Within the Boltzmann equation for a metal (r²SCAN, scaled by Ziman's formula, with PBEsol's spin-orbit correction), trigonal KIn5Te6 (P-3m1, #164) (spin-orbit: if heavy) is found to have a phonon-limited resistivity at 77 K by Ziman's formula in r2SCAN, with any correction for spin-orbit coupling of 12.70 μΩ cm.
Within the Boltzmann equation for a metal (r²SCAN, scaled by Ziman's formula, with PBEsol's spin-orbit correction), Pt2TeSe2 (R-3m) (spin-orbit: if heavy) is found to have a phonon-limited resistivity at 77 K by Ziman's formula in r2SCAN, with any correction for spin-orbit coupling of 10.01 μΩ cm.
Within the Boltzmann equation for a metal (r²SCAN, scaled by Ziman's formula, with PBEsol's spin-orbit correction), Hf2BeB3 (P-6m2) (spin-orbit: if heavy) is found to have a phonon-limited resistivity at 77 K by Ziman's formula in r2SCAN, with any correction for spin-orbit coupling of 0.71 μΩ cm.
rhombohedral HfZrC2 (R-3m, #166) (spin-orbit: if heavy) was studied in the Boltzmann equation for a metal (r²SCAN, scaled by Ziman's formula, with PBEsol's spin-orbit correction), where its phonon-limited resistivity at 77 K by Ziman's formula in r2SCAN, with any correction for spin-orbit coupling equals 0.96 μΩ cm.
Within the Boltzmann equation for a metal (r²SCAN, scaled by Ziman's formula, with PBEsol's spin-orbit correction), cubic LuZrPd6 (Fm-3m, #225) (spin-orbit: if heavy) is found to have a phonon-limited resistivity at 77 K by Ziman's formula in r2SCAN, with any correction for spin-orbit coupling of 0.84 μΩ cm.
Within the Boltzmann equation for a metal (r²SCAN, scaled by Ziman's formula, with PBEsol's spin-orbit correction), rhombohedral Sc2PbC (R-3m, #166) (spin-orbit: if heavy) is found to have a phonon-limited resistivity at 77 K by Ziman's formula in r2SCAN, with any correction for spin-orbit coupling of 4.84 μΩ cm.
Ta3Cr8Al (P3m1) was studied in the Boltzmann equation for a metal (r²SCAN, scaled by Ziman's formula, with PBEsol's spin-orbit correction), where its phonon-limited resistivity at 77 K by Ziman's formula in r2SCAN, with any correction for spin-orbit coupling equals 4.15 μΩ cm.
Within the Boltzmann equation for a metal (r²SCAN, scaled by Ziman's formula, with PBEsol's spin-orbit correction), Pt4ZnSi3 (Pm) (spin-orbit: if heavy) is found to have a phonon-limited resistivity at 77 K by Ziman's formula in r2SCAN, with any correction for spin-orbit coupling of 5.65 μΩ cm.
trigonal Sc3BiSb2 (P-3m1, #164) (spin-orbit: if heavy) was studied in the Boltzmann equation for a metal (r²SCAN, scaled by Ziman's formula, with PBEsol's spin-orbit correction), where its phonon-limited resistivity at 77 K by Ziman's formula in r2SCAN, with any correction for spin-orbit coupling equals 3.09 μΩ cm.
cubic YHfPd6 (Fm-3m, #225) (spin-orbit: if heavy) was studied in the Boltzmann equation for a metal (r²SCAN, scaled by Ziman's formula, with PBEsol's spin-orbit correction), where its phonon-limited resistivity at 77 K by Ziman's formula in r2SCAN, with any correction for spin-orbit coupling equals 0.91 μΩ cm.
cubic IrSi2 (Fm-3m, #225) was studied in the Boltzmann equation for a metal (r²SCAN, scaled by Ziman's formula, with PBEsol's spin-orbit correction), where its phonon-limited resistivity at 77 K by Ziman's formula in r2SCAN, with any correction for spin-orbit coupling equals 2.84 μΩ cm.
Within the Boltzmann equation for a metal (r²SCAN, scaled by Ziman's formula, with PBEsol's spin-orbit correction), trigonal Lu3B3N (P-3m1, #164) (spin-orbit: if heavy) is found to have a phonon-limited resistivity at 77 K by Ziman's formula in r2SCAN, with any correction for spin-orbit coupling of 1.99 μΩ cm.
Within the Boltzmann equation for a metal (r²SCAN, scaled by Ziman's formula, with PBEsol's spin-orbit correction), Zr4Mo3Re3Tc2 (P4/mmm) is found to have a phonon-limited resistivity at 77 K by Ziman's formula in r2SCAN, with any correction for spin-orbit coupling of 2.64 μΩ cm.
Hf3ZrC4 (Cmmm) was studied in the Boltzmann equation for a metal (r²SCAN, scaled by Ziman's formula, with PBEsol's spin-orbit correction), where its phonon-limited resistivity at 77 K by Ziman's formula in r2SCAN, with any correction for spin-orbit coupling equals 1.05 μΩ cm.
LaTh2H6 (I4/mmm) (spin-orbit: if heavy) was studied in the Boltzmann equation for a metal (r²SCAN, scaled by Ziman's formula, with PBEsol's spin-orbit correction), where its phonon-limited resistivity at 77 K by Ziman's formula in r2SCAN, with any correction for spin-orbit coupling equals 2.11 μΩ cm.
Within the Boltzmann equation for a metal (r²SCAN, scaled by Ziman's formula, with PBEsol's spin-orbit correction), In2SbTe (P4/mmm) (spin-orbit: if heavy) is found to have a phonon-limited resistivity at 77 K by Ziman's formula in r2SCAN, with any correction for spin-orbit coupling of 4.81 μΩ cm.
Within the Boltzmann equation for a metal (r²SCAN, scaled by Ziman's formula, with PBEsol's spin-orbit correction), tetragonal Sc5Tl2O2 (P4/mmm, #123) is found to have a phonon-limited resistivity at 77 K by Ziman's formula in r2SCAN, with any correction for spin-orbit coupling of 5.12 μΩ cm.
WRhPd (Imm2) (spin-orbit: if heavy) was studied in the Boltzmann equation for a metal (r²SCAN, scaled by Ziman's formula, with PBEsol's spin-orbit correction), where its phonon-limited resistivity at 77 K by Ziman's formula in r2SCAN, with any correction for spin-orbit coupling equals 2.13 μΩ cm.
cubic V2WRe (Fm-3m, #225) (spin-orbit: if heavy) was studied in the Boltzmann equation for a metal (r²SCAN, scaled by Ziman's formula, with PBEsol's spin-orbit correction), where its phonon-limited resistivity at 77 K by Ziman's formula in r2SCAN, with any correction for spin-orbit coupling equals 0.45 μΩ cm.
Pt2AgCd (I4/mmm) (spin-orbit: if heavy) was studied in the Boltzmann equation for a metal (r²SCAN, scaled by Ziman's formula, with PBEsol's spin-orbit correction), where its phonon-limited resistivity at 77 K by Ziman's formula in r2SCAN, with any correction for spin-orbit coupling equals 1.20 μΩ cm.
cubic LiAu7 (Fm-3m, #225) (spin-orbit: if heavy) was studied in the Boltzmann equation for a metal (r²SCAN, scaled by Ziman's formula, with PBEsol's spin-orbit correction), where its phonon-limited resistivity at 77 K by Ziman's formula in r2SCAN, with any correction for spin-orbit coupling equals 1.58 μΩ cm.
rhombohedral Y3Te4 (R-3m, #166) (spin-orbit: if heavy) was studied in the Boltzmann equation for a metal (r²SCAN, scaled by Ziman's formula, with PBEsol's spin-orbit correction), where its phonon-limited resistivity at 77 K by Ziman's formula in r2SCAN, with any correction for spin-orbit coupling equals 26.04 μΩ cm.
tetragonal HfSiTe (P4/nmm, #129) (spin-orbit: if heavy) was studied in the Boltzmann equation for a metal (r²SCAN, scaled by Ziman's formula, with PBEsol's spin-orbit correction), where its phonon-limited resistivity at 77 K by Ziman's formula in r2SCAN, with any correction for spin-orbit coupling equals 2.11 μΩ cm.
Within the Boltzmann equation for a metal (r²SCAN, scaled by Ziman's formula, with PBEsol's spin-orbit correction), hexagonal Sc3Sb2Te (P63/mmc, #194) (spin-orbit: if heavy) is found to have a phonon-limited resistivity at 77 K by Ziman's formula in r2SCAN, with any correction for spin-orbit coupling of 3.89 μΩ cm.
L12 HfAl3 (Pm-3m, #221) (spin-orbit: if heavy) was studied in the Boltzmann equation for a metal (r²SCAN, scaled by Ziman's formula, with PBEsol's spin-orbit correction), where its phonon-limited resistivity at 77 K by Ziman's formula in r2SCAN, with any correction for spin-orbit coupling equals 1.07 μΩ cm.
orthorhombic ScHf2TiN4 (Cmmm, #65) (spin-orbit: if heavy) was studied in the Boltzmann equation for a metal (r²SCAN, scaled by Ziman's formula, with PBEsol's spin-orbit correction), where its phonon-limited resistivity at 77 K by Ziman's formula in r2SCAN, with any correction for spin-orbit coupling equals 1.68 μΩ cm.
tetragonal TiWSi4 (P4/mmm, #123) (spin-orbit: if heavy) was studied in the Boltzmann equation for a metal (r²SCAN, scaled by Ziman's formula, with PBEsol's spin-orbit correction), where its phonon-limited resistivity at 77 K by Ziman's formula in r2SCAN, with any correction for spin-orbit coupling equals 1.66 μΩ cm.
orthorhombic Sc3Pd7Au2 (Cmmm, #65) (spin-orbit: if heavy) was studied in the Boltzmann equation for a metal (r²SCAN, scaled by Ziman's formula, with PBEsol's spin-orbit correction), where its phonon-limited resistivity at 77 K by Ziman's formula in r2SCAN, with any correction for spin-orbit coupling equals 0.88 μΩ cm.
Within the Boltzmann equation for a metal (r²SCAN, scaled by Ziman's formula, with PBEsol's spin-orbit correction), rhombohedral Mo5P4Te2 (R3m, #160) (spin-orbit: if heavy) is found to have a phonon-limited resistivity at 77 K by Ziman's formula in r2SCAN, with any correction for spin-orbit coupling of 2.83 μΩ cm.
Within the Boltzmann equation for a metal (r²SCAN, scaled by Ziman's formula, with PBEsol's spin-orbit correction), trigonal Li2Y2MgHfZr3N8 (P3m1, #156) (spin-orbit: if heavy) is found to have a phonon-limited resistivity at 77 K by Ziman's formula in r2SCAN, with any correction for spin-orbit coupling of 2.12 μΩ cm.
tetragonal Pd6ZnBi (P4/mmm, #123) was studied in the Boltzmann equation for a metal (r²SCAN, scaled by Ziman's formula, with PBEsol's spin-orbit correction), where its phonon-limited resistivity at 77 K by Ziman's formula in r2SCAN, with any correction for spin-orbit coupling equals 7.33 μΩ cm.
Within the Boltzmann equation for a metal (r²SCAN, scaled by Ziman's formula, with PBEsol's spin-orbit correction), ScHf3N4 (Cmmm) (spin-orbit: if heavy) is found to have a phonon-limited resistivity at 77 K by Ziman's formula in r2SCAN, with any correction for spin-orbit coupling of 1.69 μΩ cm.